{"compound": "W", "space_group": "Pm-3n, #223", "system": "bound vacancy–sulfur pair, lowest-energy W site, S with 8 W neighbours, energy includes creating the vacancy, referenced to gaseous S2", "method": "PBEsol on rescaled r²SCAN geometries", "remark": "not checked against measurements", "solution energy without ZPE correction [eV]": 0.89, "energy of dissolution (r2SCAN ZPVE included) [eV]": 0.91}
{"compound": "glassy Al3O3N", "system": "reaction Al-N + H2 → Al-H + H-N of one molecule with one Al-N bond, one representative site: d(Al–N) = 1.85 Å, attacked Al neighbors 2 O + 2 N, leaving N neighbors 4 Al, ∠Al–N–Al = 85°, 107°, 125° from this bond", "method": "transition-state theory on r²SCAN+rVV10", "remark": "not checked against measurements; a learned potential made the glass; other bonds change too; includes the molecule's move from another atom, where it may react more easily; the attacked bond doesn't fully break; no tunnelling or back reaction", "log₁₀ A (pre-exponential factor A in s⁻¹, with zero-point correction, 25 °C)": 14.5, "log₁₀ A (pre-exponential factor A in s⁻¹, with zero-point correction, 400 °C)": 13.7, "log₁₀ A (pre-exponential factor A in s⁻¹, with zero-point correction, 900 °C)": 13.4}
{"compound": "non-crystalline InGaZnO4", "system": "Ga atom (neighbours O at 1.83, 1.89 and 1.94 Å; nearest metal Zn at 2.87 Å; 1.92 Å from the defect) with the most spin in its sphere at an O vacancy holding one H (charge 0; as H on metal; the missing O was bonded to 1 Ga and 2 Zn; nearest metals Ga at 1.9 Å, Zn at 1.9 Å, Zn at 2.2 Å, Zn at 3.4 Å and Ga at 3.8 Å)", "method": "HSE06 on r²SCAN geometries", "remark": "not checked against measurements; a learned potential made the glass; it may ionize in a larger cell; this method's Ga and In couplings were 30 to 70% too small in two measured radicals; the isotropic part lacks core polarization; this form is never the stable one in HSE06", "A_iso(⁶⁹Ga) [MHz]": 3691, "principal hyperfine parameter A_ii(⁶⁹Ga), smallest by absolute value [MHz]": 3621, "intermediate-magnitude ⁶⁹Ga A-tensor principal component [MHz]": 3623, "largest-magnitude ⁶⁹Ga A-tensor principal component [MHz]": 3829}
{"compound": "hydroxylated monoclinic HfO2(001), with 7.6 bridging OH per nm²", "system": "surface Hf atom (bonded to 6 O, and to P of the adsorbate; 1.1 Å below the adsorbate-free surface's top heavy atom) beside intact adsorbed PH3, coverage 0.95 per nm²", "method": "r²SCAN ΔSCF on r²SCAN+rVV10 geometries", "remark": "its lab check passed, but had no case like this; less sure for a transition metal in a compound", "Hf 4f7/2 binding energy shift relative to the substrate peak [eV]": -0.03, "initial-state Hf 4f7/2 chemical shift referenced to the substrate signal [eV]": -0.18, "screening component of the substrate-referenced hafnium 4f7/2 binding-energy shift [eV]": 0.15}
{"compound": "adsorbate-free Co (0001) facet", "system": "Cl atom (bonded to 3 Co of the surface) of the adsorbed product of the step BCl3 → BCl2* + Cl*, θ = 1.19 nm⁻²", "method": "r²SCAN+rVV10", "remark": "the product may have lower forms", "shortest Cl–Co_surf bond distance [Å]": 2.32, "largest Cl(adsorbate)–Co(surface) bond distance [Å]": 2.36, "Δz above the uppermost heavy atom of the adsorbate-free surface [Å]": 1.9}
{"compound": "Gd-doped polar orthorhombic ZrO2 (Pca2₁) with Gd on 12.5% of cation sites and charge-compensating vacancies on 3.12% of O sites", "system": "(001) growth plane, +2% biaxial strain, disorder represented by a single quasi-random Zr28Gd4O62 supercell", "method": "r2SCAN", "remark": "not checked against measurements; a more distorted form of the stress-free polar phase is lower", "mean static relative permittivity at constant strain": 28.9, "static dielectric constant perpendicular to the film plane at constant strain": 32.9, "orientationally averaged ε_∞": 4.84, "ε_11^S (static, a = long axis)": 23.0, "static relative permittivity ε_r along the b axis at constant strain": 30.9, "ε_c at fixed strain (static, polar axis)": 32.9}
{"compound": "monoclinic ZrO2", "space_group": "P21/c", "system": "Ge on Zr's site next to a vacancy of O, charge +1, spin 1/2, on the O site with 3 Zr at a mean 2.09 Å, about C1 symmetry, nucleus: Zr with 7 O at 2.06 to 2.28 Å, 3.72 Å from the atom with the most spin", "method": "DD-PBE0 on HSE06 geometries", "remark": "this charge is never the stable one; the isotropic part is numerically unsure by about 3 MHz; the isotropic part lacks core polarization", "⁹¹Zr Fermi contact term A_iso [MHz]": -4.38}
{"compound": "MgO", "space_group": "Fm-3m", "system": "N on O's site, net spin 0 μB at charge +3 and 1 μB at charge +2", "method": "HSE06", "remark": "it has rearranged away from the named sites; a lower electronic state was found; one charge is never the lowest (negative U); such values missed their lab check", "reorganization energy in charge state +3, from the optimized geometry of charge state +2 [eV]": 2.10, "reorganization energy in charge state +2, from the optimized geometry of charge state +3 [eV]": 4.49}
{"compound": "reaction TiI4(g) + 7/3 SiH3CH3(g) → TiSi(s) + 4/3 SiI3CH3(g) + 3 H2(g) + CH4(g)", "method": "optB88-vdW//rev-vdW-DF2", "remark": "this method missed its lab check, putting depositions too far uphill", "ΔE_elec of reaction [eV]": -0.09, "reaction free energy ΔG(T = 200 °C, p_i = 1 bar for each gas) [eV]": -0.94, "reaction free energy ΔG(T = 300 °C, p_i = 1 bar for each gas) [eV]": -1.10, "reaction free energy ΔG(T = 400 °C, p_i = 1 bar for each gas) [eV]": -1.28}
{"compound": "Hf solute at the Σ13 (320)/[001] symmetrical tilt grain boundary of fcc Cu", "system": "solute on the Cu site 1.7 Å away from the interface plane, boundary area of 0.69 nm² per solute atom", "method": "r2SCAN", "remark": "this method missed its lab check", "ΔE_seg (bulk Cu substitutional reference, negative = exothermic segregation) [eV]": -0.66}
{"compound": "a-In–Ga–Zn–O with cation ratio In:Ga:Zn = 3:2:1", "system": "O atom (bonded to 1 In, 1 Ga and 2 Zn; 2.75 Å from the defect) at an O vacancy holding one H (charge -1; as H on metal; the missing O was bonded to 1 In, 2 Ga and 1 Zn; nearest metals Ga at 1.8 Å, In at 1.9 Å, Ga at 2.3 Å, Zn at 2.3 Å and Ga at 3.5 Å)", "method": "HSE06 on r²SCAN geometries", "remark": "such values missed their lab check; a learned potential made the glass; metals trap two of the electrons, and in HSE06 such forms are almost never as stable as charge +1", "oxygen-17 quadrupolar coupling C_Q [MHz]": 2.79}
{"compound": "amorphous In-Ga-Zn oxide (In:Ga:Zn = 10:1:1)", "system": "In atom (bonded to 5 O; 2.86 Å from the defect) at interstitial H (charge -1; as H on metal; nearest metals In at 1.8 Å, Zn at 2.7 Å, In at 2.9 Å, In at 3.3 Å and Ga at 3.3 Å)", "method": "r2SCAN", "remark": "such values missed their lab check, which had only other elements; a learned potential made the glass; the structure isn't a minimum in HSE06; usually not the lowest form at this charge", "¹¹⁵In NQCC (C_Q) [MHz]": -188, "electric-field-gradient (EFG) asymmetry η": 0.82}
{"compound": "a-In–Ga–Zn–O with cation ratio In:Ga:Zn = 1:4:1", "system": "O atom (bonded to 3 Ga; 2.85 Å from the defect) at an O vacancy (charge 0; the missing O was bonded to 1 In and 2 Ga; nearest metals Ga at 1.3 Å, In at 1.9 Å, Ga at 2.0 Å, Zn at 3.3 Å and Ga at 3.4 Å)", "method": "r2SCAN", "remark": "such values missed their lab check; a learned potential made the glass", "oxygen-17 quadrupolar coupling C_Q [MHz]": 5.80, "electric-field-gradient (EFG) asymmetry η": 0.35}
{"compound": "bimolecular gas-phase exchange SnH2(CH3)2 + BH3 → SnH3(CH3) + BH2CH3", "method": "transition-state theory with Eckart tunneling on PBE0-D3(BJ)//ωB97X-D3(BJ)", "remark": "not checked against measurements", "log₁₀ of the rate coefficient in cm³ molecule⁻¹ s⁻¹ at 100 °C in the high-pressure limit": -16.0, "log₁₀ of the rate coefficient in cm³ molecule⁻¹ s⁻¹ at 200 °C in the high-pressure limit": -15.4, "log₁₀ of the rate coefficient in cm³ molecule⁻¹ s⁻¹ at 300 °C in the high-pressure limit": -15.0, "log₁₀ of the rate coefficient in cm³ molecule⁻¹ s⁻¹ at 400 °C in the high-pressure limit": -14.7}
{"compound": "rutile TiO2 with 1 Nd for Ti and 1 Ta for Ti in 16 formula units", "system": "lowest arrangement found, stress-free, space group Cm, the ideal rutile cell's axes a ≤ b, single domain at 0 K and fixed strain", "method": "LDA", "remark": "the same calculation in r2SCAN+rVV10 missed its lab check; the rutile cell is partly reconstructed; the rutile cell can't hold a distortion that may lower it; the cell is polar, so this may be a frozen ferroelectric's response; undoped rutile TiO2 comes out much too soft", "orientationally averaged static dielectric constant": 277, "a-axis static dielectric constant": 231, "static permittivity ε_b": 231, "static permittivity ε_c": 368}
{"compound": "Mo", "space_group": "Im-3m, #229", "system": "(100) cleavage through a layer of substitutional Pd on Mo sites, 1 Pd per 4 primitive in-plane unit cells (planar density 2.52 × 10¹⁴ cm⁻²), electrically neutral cell, fracture plane between layers initially 1.58 Å apart", "method": "r²SCAN+rVV10 on r²SCAN geometries", "remark": "not checked against measurements; r2SCAN probably overstates the clean faces' magnetism", "energy per unit cross-sectional area to cleave into two relaxed surfaces [J/m2]": 6.52}
{"compound": "polar orthorhombic (Pca21) HfO2 with La on 6.25% of the cation sites and W on 3.12% of the cation sites", "system": "stress-free, one quasi-random Hf29La2WO64 cell, single domain, axis 1 the long one and 3 along the polarization as counted from fluorite", "method": "PBEsol", "remark": "not checked against measurements", "piezoelectric stress coefficient e33 [C/m²]": -1.52, "piezoelectric stress coefficient e31 [C/m²]": -1.92, "piezoelectric stress coefficient e32 [C/m²]": -1.47, "piezoelectric stress coefficient e15 [C/m²]": -0.26, "piezoelectric stress coefficient e24 [C/m²]": 0.66}
{"compound": "β-Si3N4(0001) with 6.0 × 10¹⁴ NH2/cm² and 6.0 × 10¹⁴ NH/cm²", "system": "etch step (*N)2(*NH)GeF + HF(g) + H2O(g) → (*N)2GeF2···*NH2 + H2O(g) (HF adding across the Ge-N back bond (to *NH), with H2O as the proton's relay; Ge in place of the reacting Si atom), A_cell = 1.50 nm²", "method": "HSE06-D3(BJ)//r²SCAN+rVV10 with a CCSD(T) cluster correction", "remark": "r2SCAN+rVV10 missed its lab check on barriers; a proton is already shared or passed in the adsorbed state", "forward barrier from the adsorbed state [eV]": 1.33, "maximum energy increase from any state to any later state along the reaction path, counting desorption [eV]": 1.33}
{"compound": "reactant complex of the gas-phase protolysis TaH3Cp2 + CH3C(O)OH → TaH2(CH3C(O)O)Cp2 + H2", "system": "S = 0", "method": "PBE0-D3(BJ)//ωB97X-D3(BJ)", "remark": "not checked against measurements", "H(298 K) − ΣH(free reactants, 298 K) [kJ mol⁻¹]": -39.2}
{"compound": "TaSi2", "space_group": "P6222", "system": "free-standing 0.58 nm diameter [10-10] nanowire, 15 atoms per repeat, as Ta5Si10", "method": "PBEsol on rescaled r²SCAN geometries", "remark": "partly reconstructed from the ideal cut", "electronic density of states at the Fermi energy, N(E_F) [states/(eV atom)]": 0.359}
{"compound": "wurtzite GaN", "space_group": "P63mc", "system": "B on Ga's site next to In on Ga's site, charge +1, spin 1/2, about C1 symmetry, nucleus: Ga with 4 N at 1.93 to 1.95 Å, 1.93 Å from the atom with the most spin, the lower in isotropic coupling's size of 2 such", "method": "PBEsol on HSE06 geometries", "remark": "the isotropic part lacks core polarization", "A_iso(⁶⁹Ga) [MHz]": -77.4, "anisotropic part (A∥ − a_iso)/2 of the ⁶⁹Ga hyperfine interaction [MHz]": -1.48}
{"compound": "added Ir atom in a-HfSiO4", "system": "average of the lowest-energy sites of the cells", "method": "HSE06 on r²SCAN geometries", "remark": "not checked against measurements; a learned potential made the glass", "ε(1+/1-) − E_v [eV]": 3.55}
{"compound": "aqueous cleavage of the Si-O bond of Si-OH at a bridgehead of the cage Si(OSiH2O)3SiH (a cluster model of SiO2) by H3PO4", "system": "3 extra explicit H2O, [etchant] = 1 M, associative pathway", "method": "r²SCAN-D4/SMD//B3LYP-D4", "remark": "this method missed its lab check", "Gibbs free energy of association of the separated reactants into the reactant complex at 25 °C [kJ mol⁻¹]": 16.9, "ΔG‡(TS1) vs. separated reactants (Si–O formation, 25 °C) [kJ mol⁻¹]": 58.2, "Gibbs free energy at 25 °C of adduct intermediate Int1 referenced to the infinitely separated reactants [kJ mol⁻¹]": 46.9, "ΔG of the second intermediate vs. separated reactants (adduct, 25 °C) [kJ mol⁻¹]": 58.2, "free energy of the third transition state (Si-O bond breaking) with respect to the isolated reactants at 25 °C [kJ mol⁻¹]": 62.6, "relative free energy of the product complex (PC) at 25 °C, with the sum of the isolated reactants set to zero [kJ mol⁻¹]": 11.4}
{"compound": "wet-etch step in which HF and H3O⁺ in water jointly break the V-O bond of the V2O5 cluster model VO(OH)2-OVO(OH)2", "system": "3 additional explicit water molecules, 1 M preassociated etchant, incoming ligand binds to the metal first", "method": "ωB97M-V/SMD//B3LYP-D4", "remark": "this method missed its lab check; no saddle was found, so a constrained structure stands in for it; a structure keeps a stray imaginary mode; includes the metal's uptake of water; the metal may hold too few waters; forms with a further bridge, which can be much lower, were left out", "electronic energy of TS2 (V-O bond cleavage) relative to the separated reactants [kJ mol⁻¹]": -51.6}